Computed values

- monoclinic HfO$_2$, (In$_\text{Hf}$ + In$_\text{Hf}$) complex, charge -1, spin 1/2, about C1 symmetry, nucleus: O with 2 Hf at 2.01 to 2.13 Å and 1 In at 2.11 Å, 2.78 Å from the atom with the most spin: hybrid DFT (HSE06) (remark: this charge is never the stable one) ¹⁷O A$_{iso}$ -9.67 MHz, A$_{dip}$(¹⁷O) (A∥ = A$_{iso}$ + 2A_dip) -7.47 MHz, oxygen-17 quadrupole coupling constant (QCC) -2.37 MHz, electric field gradient asymmetry parameter 0.79, integrated spin magnetization in the atom's Voronoi volume 0.041 electrons, atomic s spin population ρ$_s$ (PAW sphere) 0.002 electrons
- rutile TiO$_2$, Mo$_\text{Ti}$ center, charge 0, spin 1, about C2h symmetry, nucleus: O with 2 Ti at 1.89 to 1.95 Å and 1 Mo at 2.05 Å, 2.05 Å from the atom with the most spin, mean of 2 alike: DD-PBE0 on HSE06 geometries ¹⁷O A$_{iso}$ 1.96 MHz, A$_{dip}$(¹⁷O) (A∥ = A$_{iso}$ + 2A_dip) 2.16 MHz, integrated spin magnetization in the atom's Voronoi volume 0.067 electrons